Crystal & Space group & Functional & Volume per atom [Å³ per atom] \\
\hline
Bi$_4$O$_4$TeS & P2/m, no. 10 & HSE06 & 19.1 \\